oxygen interstitial close to the amorphous Al2O3/amorphous InGaZnO4 interface, distance to interface 1 = 0.5 Å, in a-InGaZnO4, CN(O) = 1 at q = +2, CN(Ga) = 2 and CN(Zn) = 1 at q = -2 by HSE06 (remark: one site in one model; a metastable level; includes a wider rearrangement of the stack; the defect moves or rebonds away from this site; not converged with the cell's size; this method missed its lab check) → +1/-2 trap level above the valence band edge of amorphous InGaZnO4 1.43 eV, -1/-2 trap level above the valence band edge of amorphous InGaZnO4 1.04 eV, (-1/-2) charge transition level below the CBM of amorphous InGaZnO4 1.58 eV, -1/-2 trap level above the valence band edge of amorphous Al2O3 0.65 eV, (-1/-2) charge transition level below the CBM of amorphous Al2O3 4.79 eV
near-interfacial V_O defect with one N atom added, a-SiO2 on a-InGaZnO4, in the amorphous InGaZnO4, 1.3 Å away from interface 1 by HSE06 (remark: one site in one model; a metastable level; the glass itself may hold the carrier; includes a wider rearrangement of the stack; this method missed its lab check) → +2/+1 trap level above the valence band edge of amorphous InGaZnO4 1.95 eV
an O vacancy with added 2 H near the interface of amorphous HfO2 on amorphous InGaZnO4, 6.3 Å into the amorphous InGaZnO4 from interface 1 by HISS (remark: one site in one model; a metastable level in HSE06; the passivant doesn't stay bonded at the defect; includes a wider rearrangement of the stack; the same calculation in HSE06 missed its lab check) → +3/+2 trap level above the valence band edge of amorphous InGaZnO4 1.67 eV